half-Heusler CdLiSb / HSE06+D3 / magnetization M 0.00 μB per atom